Simulation summary

| crystal | symmetry | case | functional | remark | result |
|---|---|---|---|---|---|
| the reaction RhCl(CO)2* → RhCl(CO)* + CO* on Rh(111) precovered with 11.9 Al per nm² | - | 1.01 nm² cell | harmonic transition-state theory on RPBE//rev-vdW-DF2 | the search may have missed a lower arrangement of the layer; may be too fast, as any rise to the separated fragments isn't counted | log10 of the reaction probability per gas-surface collision at 300 °C 0.0 |
| aqueous-phase oxidation by H2SO5 of the Si-H bond in silicon modeled as a Si(SiH3)2(OH)-H cluster | - | 3 further explicit waters, etchant at 1 mol/L, its parts already together, multistep oxidation | LC-ωPBE-D3(BJ)/SMD//B3LYP-D4 | this method missed its lab check; the change with temperature is unreliable | log10 of the Eyring rate constant per bond (s⁻¹) at 80 °C and 1 M preassociated etchant -8.2; log10 of the Eyring rate constant per bond (s⁻¹) at 130 °C and 1 M preassociated etchant -6.7 |
| an O vacancy with Mg in place of Hf beside it near the interface of amorphous HfO2 on amorphous In2O3 | - | 0.6 Å into the amorphous In2O3 from interface 1 | HISS | one site in one model; a nearby site is lower; a lower state of another sort isn't counted; involves a charge at which the stack's own anions bond to each other; the same calculation in HSE06 missed its lab check | defect level (+2/0) above EV of a-In2O3 1.85 eV |
| CHCHCHC* → CCHCHC* + H* on Al/Ru-terminated RuAl(110) | - | - | harmonic transition-state theory on r2SCAN+rVV10//rev-vdW-DF2 | the same calculation in rev-vdW-DF2 missed its lab check on barriers; the slab's lower magnetic state isn't used | log10 of the forward rate constant in s⁻¹ at 200 °C 11.4; log10 of the forward rate constant in s⁻¹ at 300 °C 11.7; log10 of the forward rate constant in s⁻¹ at 400 °C 11.9; log10 kb (s⁻¹ per site, unit coverages) at 300 °C 6.7 |
| bare monoclinic ZrO2(-111) | - | reaction Zr(CF3COO)3* + CF3COOH(g) → Zr(CF3COO)4* + H* (on O) at a top Zr atom (originally bonded to 6 O), 1.33 nm² cell | rev-vdW-DF2//r2SCAN+rVV10 | not checked against measurements; a state may be metastable | reaction energy for uptake of the ligand -0.91 eV |
| amorphous Ga-Zn-O with Ga:Zn = 1:2 | - | Zn atom (bonded to 5 O; 3.88 Å from the defect) at an O vacancy holding two H (charge 0; as two H on metals; the missing O was bonded to 2 Ga and 1 Zn; nearest metals Zn at 1.7 Å, Ga at 2.3 Å, Ga at 2.3 Å, Zn at 3.4 Å and Ga at 3.4 Å) | HSE06 on r2SCAN geometries | such values missed their lab check; a learned potential made the glass; the sign means little, as η is near 1 | ⁶⁷Zn quadrupole coupling C_Q (eQV_zz/h) 19.2 MHz |
| clean β-Si3N4 (0001) surface after reconstruction | - | one impact of a neutral 75 eV Ar atom, incident along the normal, aimed at a point 0.1 Å from the highest Si atom, on a line that passes 0.10 Å from Si 0.6 Å below the top and 1.66 Å from N at the top, slab at 0 K | r2SCAN molecular dynamics | not checked against measurements; the slab is thin for this impact; one trajectory, not a mean | kinetic energy of the reflected argon atom 1.77 eV; energy ratio E1/E0 of the scattered Ar projectile 2.4 %; exit angle of the scattered Ar from the surface normal 25 deg; scattering angle of reflected Ar relative to the incident direction 155 deg |
| wurtzite ZnO | P63mc | Pb on Zn's site, net spin 1 μB at charge +1 and 0 μB at charge 0 | HISS | such barriers missed their lab check, and real ones can be far lower | electron capture barrier Eb (classical, CCD, initial charge state q = +1) 0.13 eV; Marcus barrier height for electron trapping at the defect with charge +1 0.10 eV; classical hole capture barrier at charge 0 from the configuration coordinate diagram 0.35 eV; Marcus barrier for valence-band hole capture by the 0 charge state 0.31 eV |
| fcc Ni | - | Ge_{Ni}-V_{Ni}, in the lowest form on its migration path | DFT-PBEsol | - | m_loc (solute) 0.0 Bohr magnetons; defect-induced magnetic moment change ΔM -3.1 Bohr magnetons |
| diamond cubic Si | Fd-3m | Se_{Si}-Sn_{Si}, net spin 0 μB at charge +2 and 1 μB at charge +1 | DFT-r2SCAN | such barriers missed their lab check, and real ones can be far lower | Marcus barrier height for electron trapping at the defect with charge +2 1.65 eV; classical hole capture barrier at charge +1 from the configuration coordinate diagram 0.38 eV; Marcus barrier for valence-band hole capture by the +1 charge state 0.49 eV |
| amorphous In-Ga-Zn oxide (In:Ga:Zn = 2:1:3) | - | Ga atom (bonded to 4 O at 1.82 to 1.89 Å), defect-free, quenched sample 6 | HSE06 on r2SCAN geometries | such values missed their lab check; a learned potential made the glass | ⁷¹Ga NMR quadrupolar coupling parameter C_Q 15.0 MHz |
| unsupported 8-cation-layer HfO2 (011) slab cleaved from the centrosymmetric orthorhombic Pbcn phase | - | indexed on a 4.9 × 5.7 × 5.2 Å cell, with 2 H2O taken up on each face per 38 Å² cell | r2SCAN+rVV10 | not checked against measurements; sensitive to the arrangement of H | Δd_1,2/d_bulk (cation layers counted from the higher-vacuum-level face) -3.1 %; Δd_2,3/d_bulk (cation layers counted from the higher-vacuum-level face) 0.5 %; Δd_3,4/d_bulk (cation layers counted from the higher-vacuum-level face) 0.7 %; Δd_4,5/d_bulk (cation layers counted from the higher-vacuum-level face) -0.5 %; Δd_5,6/d_bulk (cation layers counted from the higher-vacuum-level face) 0.7 %; Δd_6,7/d_bulk (cation layers counted from the higher-vacuum-level face) 0.5 % |
| unsupported 4-cation-layer slab model of the rutile (P42/mnm) SnO2 (110) surface | - | 2×1 cell, with 2 NH3 taken up on each face per 43 Å² cell | PBEsol on r2SCAN+rVV10 geometries | not checked against measurements; sensitive to the arrangement of H | absolute electrostatic potential energy difference between the vacuum regions on either side of the slab 0.00 eV |
| TiBr4 adsorbed on Al-terminated γ-TiAl(110) precovered with 6.6 C2H5 per nm² | - | 1.37 nm² cell | rev-vdW-DF2 | this method missed its lab check on clean surfaces; the surface itself rearranges; the program warned about an electronic state; may include a further rebuilding of the surface; it binds differently on the clean surface | adsorption energy relative to that on the clean surface (positive = destabilized) 1.80 eV |
| Si–H oxidation in Si(GeH3)(SiH3)2–H (SiGe cluster model) by H2O2(aq) | - | 3 further explicit waters, etchant at 1 mol/L, multistep oxidation | ωB97M-V/SMD//B3LYP-D4 | this method missed its lab check; the change with temperature is unreliable | free energy of activation ΔG_act (80 °C, max. rise from reactants or any prior minimum) 155.2 kJ/mol; decadic logarithm of the Eyring–Polanyi rate per bond in s⁻¹ at 80 °C with etchant at 1 mol dm⁻³ -10.1 |
| ScAl | Pm-3m | free-standing (100) slab, 0.51 nm thick,, 3 atomic layers, both faces Al-terminated | RPBE on rescaled r2SCAN geometries | this method missed its lab check on elements' work functions | electron work function 3.98 eV |
| α-Al2O3 | - | C_{Al}-Cl_{O}, charge 0, atom: C with 2 O at 1.39 to 1.41 Å, 1 Cl at 2.01 Å and 1 Al at 2.17 Å, part of the defect | r2SCAN ΔSCF | such values missed their lab check | initial-state component of the C 1s XPS chemical shift, referenced to carbon substituting for aluminum in the +1 charge state -3.84 eV |
| amorphous Ga-Zn-O with Ga:Zn = 5:1 | - | Ga atom (bonded to 4 O; 3.56 Å from the defect) at interstitial H (charge +1; as a hydroxyl; nearest metals Ga at 2.4 Å, Ga at 2.4 Å, Ga at 2.6 Å, Zn at 2.7 Å and Zn at 3.1 Å) | HSE06 on r2SCAN geometries | such values missed their lab check; a learned potential made the glass | ⁷¹Ga NMR quadrupolar coupling parameter C_Q 21.5 MHz |
| Ge at the Σ7 (0001) twist grain boundary in hcp Ru | - | one solute atom per 1.33 nm² | DFT-r2SCAN | not checked against measurements | FS segregation energy with the solute in its most stable site on either fracture surface, substitutional site in bulk Ru as zero (negative = bound) -1.71 eV |
| wurtzite BeO | - | B_{Be}, net spin 0 μB at charge -1 and 1 μB at charge -2 | DFT-HSE06 | it has rearranged away from the named sites; one charge is never the lowest (negative U); such values missed their lab check | Franck–Condon relaxation energy in charge state -1 after a vertical transition from charge state -2 2.61 eV; Huang–Rhys factor on the q = -1 potential energy surface, starting from the q = -2 structure 40; ħΩ (charge -1, -1/-2 configuration coordinate) 61 meV; ħΩ (charge -2, -1/-2 configuration coordinate) 53 meV; luminescence band width at 0 K for capture of a hole by the defect with charge -2 0.74 eV |
| ZnTe | F-43m | vacancy of Te next to a vacancy of Zn, in its lowest form at each charge | DFT-HSE06 | not checked against measurements | defect relaxation volume for q = 0 3.7 Å^3; biaxial strain coefficient of the formation energy, (001) plane, tensile strain positive, charge state q = 0 -10 meV/%; minimum ∂E_form/∂ε over orientations, uniaxial tension along [110] with lateral relaxation, charge state 0 -13 meV/%; dE_f/dε for uniaxial stress ∥ [110] (ε > 0 in tension, q = 0, max. over orientations) 3 meV/% |
| sinoite (Si2N2O) | - | Al_{Si}-Al_{Si}, charge -1, spin 1/2, about C1 symmetry, nucleus: N with 2 Si at 1.68 to 1.70 Å and 1 Al at 1.82 Å, 2.85 Å from the atom with the most spin | r2SCAN on HSE06 geometries | - | e²Qq/h (¹⁴N) -1.31 MHz; site spin magnetisation (Voronoi-cell integration) 0.049 electrons |
| rock-salt MgO | - | Pt_{Mg}, charge -1, spin 1/2, about D4h symmetry, nucleus: O with 5 Mg at 1.99 to 2.13 Å and 1 Pt at 2.25 Å, 2.25 Å from the atom with the most spin, mean of 4 alike | DFT-HSE06 | - | ¹⁷O A_iso -63.0 MHz; uniaxial hyperfine constant b of the oxygen-17 nucleus (A∥ = a + 2b) -11.7 MHz; ¹⁷O NQCC -2.43 MHz; EFG asymmetry parameter η 0.03; site spin magnetisation (Voronoi-cell integration) 0.070 electrons; s contribution to the site's PAW-sphere spin magnetisation 0.007 electrons |
| short-circuited Ru(0001)/ZrO2(111)/Ru(0001) capacitor with a polar Pca2_1 film | - | 6 cation planes thick, hcp Ru strained to fit the film, abrupt single-domain model, polarization counted from cubic fluorite, with 1 O added for each outermost cation at its top interface, polarized toward the top interface | TASK on r2SCAN+rVV10 geometries | the same calculation in HSE06 missed its lab check | Schottky barrier for electrons ΦBn (P away from the contact) 1.97 eV; n-type Schottky barrier with polarisation pointing towards the interface 2.59 eV; hole Schottky barrier height with polarization pointing away from the interface 3.13 eV; hole barrier Φh at the interface with positive bound polarization charge 2.50 eV |